tetragonal Al2 Ir1 Ru3 Ti2 [P4/mmm]; HSE06; computed band-gap energy 0.00 eV
monoclinic Cs2 Mg2 S4 Sr1 [C2/m], -1.6% biaxial strain parallel to (001); HSE06; lowest Γ-point phonon frequency excluding acoustic modes (imaginary reported as negative) 37.78 1/cm
orthorhombic As1 Bi1 Sr2 Zn1 [Cmc2_1]; PBE0; cell volume per atom 31.2 Å³/atom
monoclinic Ag3 Au1 Se1 Te1 [Cm]; r2SCAN+D3(BJ); enthalpy of formation -0.04 eV per atom
orthorhombic Be1 Te2 Zn1 [Pmn2_1]; MS0; directionally averaged hole effective mass (harmonic mean) 0.305 m₀; structural energy difference relative to the P-4m2 form -4.64 meV atom⁻¹
NiAg7 [Fm-3m]; MS-B86bl; density of states within about 0.2 eV of the Fermi energy 0.300 states/eV per atom
orthorhombic Al2 Ta1 Ti1 [Cmmm]; RPA@r2SCAN; enthalpy of formation -0.33 eV per atom
monoclinic Ga1 In1 P1 Sb1 [P2_1/m]; HSE06; cell volume per atom 23.1 Å³/atom